Calculated properties

Rh3Zn2In [P4/mmm, #123] was studied in MS-PBEl (remark: doubtful: it includes the strain energy of another functional's geometry), where its formation energy equals -0.40 eV per atom.